HSE06+D3(BJ) predicts that PtV2S4Se2 [C2/m] has an electronic density of states near the Fermi level (within about 0.2 eV) of 0.144 states/eV per atom.
vdW-DF-cx gives Rb2CrBr4 [I4/mmm, No. 139] an electronic density of states near the Fermi level (within about 0.2 eV) of 0.132 states/eV per atom, a spin polarization near the Fermi level of 100 % and a maximum atom-resolved spin moment of 3.666 μB.
LDA (VWN) predicts that NbWSbP [Imm2] has an electronic density of states near the Fermi level (within about 0.2 eV) of 0.445 states/eV per atom and a mean magnitude of the group velocity on the Fermi surface of 4.497 10⁵ m/s.
HISS gives TiNbC2 [P-6m2, No. 187] an electronic density of states near the Fermi level (within about 0.2 eV) of 0.216 states/eV per atom and a mean magnitude of the group velocity on the Fermi surface of 7.570 10⁵ m/s.
r2SCAN predicts that ZrNi2Sn [Fm-3m, No. 225] has an electronic density of states near the Fermi level (within about 0.2 eV) of 0.547 states/eV per atom, a mean magnitude of the group velocity on the Fermi surface of 3.865 10⁵ m/s, a direction-averaged Drude plasma frequency of 4.010 eV and a ⟨ρλ⟩ (orientational average) of 13.67 10⁻¹⁶ Ω m².
LDA predicts that Mg3Pt4Zn [I4/mmm, No. 139] has an electronic density of states near the Fermi level (within about 0.2 eV) of 0.225 states/eV per atom.
HSE06 predicts that Os4Al3Si [P4/mmm, No. 123] has an electronic density of states near the Fermi level (within about 0.2 eV) of 0.454 states/eV per atom.
HSE06 predicts that Nb4AsP3 [Pmm2, No. 25] has an electronic density of states near the Fermi level (within about 0.2 eV) of 0.098 states/eV per atom, a G_VRH of 113.5 GPa, an isotropic Young's modulus in the Voigt–Reuss–Hill (VRH) scheme of 286.7 GPa, a Poisson's ratio (Hill) of 0.263, a longitudinal wave speed cL in a polycrystal of 7.110 km/s and a polycrystalline transverse sound velocity of 4.033 km/s.
PBEsol gives VB2 [R-3m, No. 166] (+1.6% uniaxial strain along [0001]) an electronic density of states near the Fermi level (within about 0.2 eV) of 0.198 states/eV per atom, an energy relative to the unstrained structure of 3.799 meV atom⁻¹ and a uniaxial tensile stress (negative in compression) of 8.856 GPa.
r2SCAN+SOC predicts that InCu2Sn4 [R-3m, No. 166] (on the lattice of AgCu2Sn4) has an electronic density of states near the Fermi level (within about 0.2 eV) of 0.329 states/eV per atom.
WC predicts that Co4Ti3Ni [Im-3m, No. 229] has an electronic density of states near the Fermi level (within about 0.2 eV) of 0.981 states/eV per atom, a spin polarization near the Fermi level of -26.86 % and a maximum atom-resolved spin moment of 0.335 μB.
HSE06 gives Ru4NiPdAl4 [Amm2, No. 38] an electronic density of states near the Fermi level (within about 0.2 eV) of 0.675 states/eV per atom.
r2SCAN gives ScPt2Zn [I4/mmm, No. 139] an electronic density of states near the Fermi level (within about 0.2 eV) of 0.273 states/eV per atom and a mean magnitude of the group velocity on the Fermi surface of 7.879 10⁵ m/s.
r2SCAN+rVV10 gives Al4NAs3 [Amm2, No. 38] (remark: doubtful: the average over energy may be far from the value at the Fermi level itself, and can even change the other way) an electronic density of states near the Fermi level (within about 0.2 eV) of 0.080 states/eV per atom.
r2SCAN+SOC predicts that Ti2RhC [P6_3/mmc, No. 194] (on the lattice of V2RhC) has an electronic density of states near the Fermi level (within about 0.2 eV) of 0.412 states/eV per atom.
HSEsol+SOC gives orthorhombic WP2 (+2% biaxial strain in the (100) plane) an electronic density of states near the Fermi level (within about 0.2 eV) of 0.128 states/eV per atom, an energy relative to the unstrained structure of 16.62 meV atom⁻¹ and an average in-plane stress (tensile positive) of 9.087 GPa.